Simulation summary

Within rev-vdW-DF2, an ordered monolayer of the carboxylic acid C5H10O2 (R-COOH → RCOO* + ½ H2, R = butyl) on pristine (111) facet of Cu (packing density 4.55 molecules/nm², 1 per supercell) (remark: this kind of calculation missed its lab check; such changes were mostly too negative) is found to have a change in work function on coating of -1.10 eV.